- CdBe2Se3 (Cmc21), temperature: 900, bands: hse06, doping: 20: Boltzmann transport at a constant relaxation time (r2SCAN's bands fitted to HSE06's, with spin-orbit coupling) Seebeck coefficient with 10²⁰ electrons per cm³ at 900 K from the bands alone -175 μV/K, conductivity mass with 10²⁰ electrons per cm³ at 900 K 0.51 mₑ, complexity factor with 10²⁰ electrons per cm³ at 900 K 1.1, peak power factor with electrons at 900 K for 10 fs 37.0 μW/(cm K²), peak power factor with electrons at 900 K for 10 fs along the best axis 52.7 μW/(cm K²), ratio of the best axis's peak power factor with electrons at 900 K to the worst axis's at that doping 2.7